Computed values

intermetallic CdAgZn (P-6m2, hexagonal) by HSE06 hybrid DFT => calculated band gap 0.0 eV
intermetallic RhCo3Zn4 (P4/mmm, tetragonal) by DFT-LDA => average DOS within approximately ±0.2 eV of the Fermi level 1.362 states/eV per atom, DOS spin polarization near E_F -72.46 %, largest local spin magnetic moment μ_spin 0.865 μ_B
intermetallic NbAuAl2 (P4/mmm, tetragonal), (100) in-plane biaxial strain of +2% by DFT (PBEsol) => lowest zone-centre optic mode frequency (negative when imaginary) 71.67 cm-1
CdHfN2 (R-3m) by HSE06 hybrid DFT (remark: doubtful) => formation energy -0.8 eV per atom
Ir3Li (P4/mmm), on the lattice of Ir3Zn by vdW-DF-cx => mean magnitude of the group velocity on the Fermi surface 4.610 10⁵ m/s
molybdenum gallium germanide (Mo6GaGe) (Pm-3, cubic) by PET-OMAD-S (machine-learned potential) => formation energy -0.2 eV per atom
NaRbKAs (F-43m) by AM05 => average DOS within approximately ±0.2 eV of the Fermi level 1.070 states/eV per atom, mean magnitude of the group velocity on the Fermi surface 0.780 10⁵ m/s, C11 11.92 GPa, C12 15.00 GPa, C44 4.34 GPa
cobalt platinum oxide (CoPt3O6) (Cmmm, orthorhombic), under an applied pressure of 2 GPa by r2SCAN+rVV10 (remark: not the ground state) => magnetization M 0.3 μB per atom
eta-AuSn4 (Ccce, orthorhombic), +1.6% [001] uniaxial strain by LDA (VWN) => average DOS within approximately ±0.2 eV of the Fermi level 0.456 states/eV per atom
Ni2In-type calcium dihydride, relaxed from Cmcm by DFT (PBEsol) => isotropic aggregate V_S 4.101 km s⁻¹, Debye temperature (elastic) 612.8 K
1T-platinum disulphide, under +2.25% shear between [1-100] and [0001] by rVV10 => energy difference ΔE with respect to the unstrained lattice 0.799 meV per atom, shear stress τ 0.583 GPa
PdPt3Ag2S6 (C2/m) by TPSSh => calculated band gap 0.9 eV
ScAg5 (P4/mmm) by DFT (PBEsol) => average DOS within approximately ±0.2 eV of the Fermi level 0.415 states/eV per atom
Li2Ga2SSe3 (C2, monoclinic) by DFT (PBEsol) => lowest zone-centre optic mode frequency (negative when imaginary) 73.31 cm-1, direction-averaged optical dielectric constant 5.779, long-wavelength index of refraction (isotropic average) 2.404
CuGe2As3 (Cc, monoclinic) by PET-MAD-S 1.6 (machine-learned potential) => formation energy 0.0 eV per atom
potassium lithium antimonide (K2LiSb) (R3m, rhombohedral) by DFT (PBEsol) => formation energy -0.4 eV per atom